We ran r2SCAN+rVV10 on amorphous CH (atomic ratio C:H = 75:25, ρ = 1.807 g/cm³) (remark: a learned potential made the glass) and found that its modulus of elasticity in tension is 131 GPa, its mean number of nearest neighbours is 3.12, its mean bond length is 1.433 Å, its formation energy E_f is 0.283 eV/atom and its calculated pressure is 0.19 GPa. We ran r2SCAN+rVV10 on amorphous Si₀.₄₇C₀.₁₅O₀.₁H₀.₂₈ (ρ = 1.804 g/cm³) (remark: a learned potential made the glass) and found that its modulus of elasticity in tension is 56.3 GPa, its mean bond length is 2.117 Å, its formation energy E_f is -0.251 eV/atom and its calculated pressure is -1.6 GPa. We ran r2SCAN+rVV10 on amorphous C-H (21 at.% H, balance C, ρ = 2.713 g/cm³) (remark: a learned potential made the glass) and found that its modulus of elasticity in tension is 488 GPa, its mean number of nearest neighbours is 3.58, its mean bond length is 1.496 Å, its formation energy E_f is 0.388 eV/atom and its calculated pressure is 20 GPa. When amorphous Si66N34 at 2.338 g/cm³ is calculated with r2SCAN+rVV10 (remark: a learned potential made the glass), the modulus of elasticity in tension is 136 GPa, the mean number of nearest neighbours is 3.57, the mean bond length is 2.032 Å, the formation energy E_f is -0.422 eV/atom and the calculated pressure is -5.1 GPa. We ran r2SCAN+rVV10 on amorphous N55Si40C5 at 2.630 g/cm³ (remark: a learned potential made the glass) and found that its modulus of elasticity in tension is 206 GPa, its mean number of nearest neighbours is 3.34, its mean bond length is 1.751 Å, its formation energy E_f is -0.824 eV/atom and its calculated pressure is -7.5 GPa. We ran r2SCAN+rVV10 on amorphous C-H (16 at.% H, balance C, ρ = 2.321 g/cm³) (remark: a learned potential made the glass) and found that its modulus of elasticity in tension is 291 GPa, its mean number of nearest neighbours is 3.24, its mean bond length is 1.457 Å, its formation energy E_f is 0.432 eV/atom and its calculated pressure is 5.4 GPa. We ran r2SCAN+rVV10 on amorphous B57N38C5 at 2.523 g/cm³ (remark: a learned potential made the glass) and found that its modulus of elasticity in tension is 289 GPa, its mean number of nearest neighbours is 3.45, its mean bond length is 1.531 Å, its formation energy E_f is -0.640 eV/atom and its calculated pressure is 2.2 GPa. We ran r2SCAN+rVV10 on amorphous Ga–Se (30 at.% Ga and 70 at.% Se) (remark: a learned potential made the glass) and found that its modulus of elasticity in tension is 25.1 GPa, its mean number of nearest neighbours is 2.88, its mean bond length is 2.420 Å and its formation energy E_f is -0.404 eV/atom. When amorphous H-B-Si (37 at.% B and 24 at.% Si, balance H, ρ = 2.020 g/cm³) is calculated with r2SCAN+rVV10 (remark: a learned potential made the glass), the modulus of elasticity in tension is 107 GPa, the mean number of nearest neighbours is 5.26, the mean bond length is 1.938 Å, the formation energy E_f is 0.115 eV/atom and the calculated pressure is 6.9 GPa. We ran r2SCAN+rVV10 on amorphous B-Si-H-C (27 at.% Si, 16 at.% H and 14 at.% C, balance B, ρ = 1.991 g/cm³) (remark: a learned potential made the glass) and found that its modulus of elasticity in tension is 114 GPa, its mean number of nearest neighbours is 4.65, its mean bond length is 1.914 Å, its formation energy E_f is 0.246 eV/atom and its calculated pressure is -2.7 GPa. When amorphous Si–B–C–N (58 at.% Si, 15 at.% B, 14 at.% C and 13 at.% N, ρ = 2.537 g/cm³) is calculated with r2SCAN+rVV10 (remark: a learned potential made the glass), the modulus of elasticity in tension is 166 GPa, the mean bond length is 2.028 Å, the formation energy E_f is 0.0304 eV/atom and the calculated pressure is -1.7 GPa. When amorphous Si52C26N22 at 2.843 g/cm³ is calculated with r2SCAN+rVV10 (remark: a learned potential made the glass), the modulus of elasticity in tension is 263 GPa, the mean bond length is 1.908 Å, the formation energy E_f is -0.281 eV/atom and the calculated pressure is -7.0 GPa. We ran r2SCAN+rVV10 on amorphous Si-H-C (32 at.% H and 16 at.% C, balance Si, ρ = 2.155 g/cm³) (remark: a learned potential made the glass) and found that its modulus of elasticity in tension is 88.8 GPa, its mean bond length is 2.194 Å, its formation energy E_f is 0.154 eV/atom and its calculated pressure is 2.7 GPa. We ran r2SCAN+rVV10 on amorphous C-H (41 at.% H, balance C, ρ = 2.539 g/cm³) (remark: a learned potential made the glass) and found that its modulus of elasticity in tension is 414 GPa, its mean number of nearest neighbours is 3.78, its mean bond length is 1.496 Å, its formation energy E_f is 0.289 eV/atom and its calculated pressure is 33 GPa. When amorphous Si-H (24 at.% H, balance Si, ρ = 2.285 g/cm³) is calculated with r2SCAN+rVV10 (remark: a learned potential made the glass), the modulus of elasticity in tension is 102 GPa, the mean number of nearest neighbours is 4.01, the mean bond length is 2.327 Å, the formation energy E_f is 0.239 eV/atom and the calculated pressure is 4.4 GPa. When amorphous C52H27Si21 at 2.401 g/cm³ is calculated with r2SCAN+rVV10 (remark: a learned potential made the glass), the modulus of elasticity in tension is 182 GPa, the mean number of nearest neighbours is 3.71, the mean bond length is 1.761 Å, the formation energy E_f is 0.254 eV/atom and the calculated pressure is 7.1 GPa. When amorphous Si57N36C7 at 2.691 g/cm³ is calculated with r2SCAN+rVV10 (remark: a learned potential made the glass), the modulus of elasticity in tension is 196 GPa, the mean bond length is 1.936 Å, the formation energy E_f is -0.498 eV/atom and the calculated pressure is -3.7 GPa. When amorphous SiH (atomic ratio Si:H = 50:50, ρ = 2.073 g/cm³) is calculated with r2SCAN+rVV10 (remark: a learned potential made the glass), the modulus of elasticity in tension is 75.5 GPa, the mean number of nearest neighbours is 4.01, the mean bond length is 2.304 Å, the formation energy E_f is 0.214 eV/atom and the calculated pressure is 8.0 GPa. When amorphous Si–B–N (77 at.% Si, 5 at.% B and 18 at.% N, ρ = 2.387 g/cm³) is calculated with r2SCAN+rVV10 (remark: a learned potential made the glass), the modulus of elasticity in tension is 134 GPa, the mean number of nearest neighbours is 3.79, the mean bond length is 2.168 Å, the formation energy E_f is -0.0760 eV/atom and the calculated pressure is -1.3 GPa. We ran r2SCAN+rVV10 on amorphous Si-N-H (10 at.% N and 7 at.% H, balance Si, ρ = 2.191 g/cm³) (remark: a learned potential made the glass) and found that its modulus of elasticity in tension is 103 GPa, its mean bond length is 2.284 Å, its formation energy E_f is 0.110 eV/atom and its calculated pressure is -3.0 GPa. When amorphous Si78H22 at 2.163 g/cm³ is calculated with r2SCAN+rVV10 (remark: a learned potential made the glass), the modulus of elasticity in tension is 90.7 GPa, the mean number of nearest neighbours is 3.99, the mean bond length is 2.343 Å, the formation energy E_f is 0.225 eV/atom and the calculated pressure is 1.9 GPa. We ran r2SCAN+rVV10 on amorphous Si-C-H (41 at.% C and 17 at.% H, balance Si, ρ = 1.916 g/cm³) (remark: a learned potential made the glass) and found that its modulus of elasticity in tension is 120 GPa, its mean bond length is 1.914 Å, its formation energy E_f is 0.198 eV/atom and its calculated pressure is -4.6 GPa. When amorphous Si–C (37 at.% Si and 63 at.% C, ρ = 2.632 g/cm³) is calculated with r2SCAN+rVV10 (remark: a learned potential made the glass), the modulus of elasticity in tension is 249 GPa, the mean bond length is 1.819 Å, the formation energy E_f is 0.399 eV/atom and the calculated pressure is -3.5 GPa. We ran r2SCAN+rVV10 on amorphous CH (atomic ratio C:H = 70:30, ρ = 2.425 g/cm³) (remark: a learned potential made the glass) and found that its modulus of elasticity in tension is 358 GPa, its mean number of nearest neighbours is 3.50, its mean bond length is 1.492 Å, its formation energy E_f is 0.307 eV/atom and its calculated pressure is 15 GPa. We ran r2SCAN+rVV10 on amorphous In₀.₀₅Sb₀.₀₅Te₀.₉ (remark: a learned potential made the glass) and found that its modulus of elasticity in tension is 20.8 GPa, its mean number of nearest neighbours is 2.49 and its formation energy E_f is 0.0526 eV/atom. We ran r2SCAN+rVV10 on amorphous Si (ρ = 2.308 g/cm³) (remark: a learned potential made the glass) and found that its modulus of elasticity in tension is 123 GPa, its mean number of nearest neighbours is 4.01, its mean bond length is 2.357 Å, its formation energy E_f is 0.243 eV/atom and its calculated pressure is 0.12 GPa. We ran r2SCAN+rVV10 on amorphous Si-H-N-B (33 at.% H, 7 at.% N and 5 at.% B, balance Si, ρ = 2.171 g/cm³) (remark: a learned potential made the glass) and found that its modulus of elasticity in tension is 88.5 GPa, its mean number of nearest neighbours is 3.96, its mean bond length is 2.197 Å, its formation energy E_f is 0.0698 eV/atom and its calculated pressure is 3.8 GPa. When amorphous B-H-N-C (30 at.% H, 25 at.% N and 8 at.% C, balance B, ρ = 2.038 g/cm³) is calculated with r2SCAN+rVV10 (remark: a learned potential made the glass), the modulus of elasticity in tension is 166 GPa, the mean number of nearest neighbours is 3.55, the mean bond length is 1.524 Å, the formation energy E_f is -0.470 eV/atom and the calculated pressure is 4.7 GPa. We ran r2SCAN+rVV10 on amorphous B-H-Si-N (34 at.% H, 15 at.% Si and 5 at.% N, balance B, ρ = 1.673 g/cm³) (remark: a learned potential made the glass) and found that its modulus of elasticity in tension is 69.2 GPa, its mean number of nearest neighbours is 5.26, its mean bond length is 1.845 Å, its formation energy E_f is -0.0244 eV/atom and its calculated pressure is 0.72 GPa. We ran r2SCAN+rVV10 on amorphous Si–C–N (47 at.% Si, 5 at.% C and 48 at.% N, ρ = 2.878 g/cm³) (remark: a learned potential made the glass) and found that its modulus of elasticity in tension is 249 GPa, its mean bond length is 1.813 Å, its formation energy E_f is -0.831 eV/atom and its calculated pressure is -6.0 GPa. We ran r2SCAN+rVV10 on amorphous Si₀.₇₃O₀.₀₉H₀.₁₈ (ρ = 1.981 g/cm³) (remark: a learned potential made the glass) and found that its modulus of elasticity in tension is 73.1 GPa, its mean number of nearest neighbours is 3.75, its mean bond length is 2.279 Å, its formation energy E_f is -0.151 eV/atom and its calculated pressure is -1.0 GPa.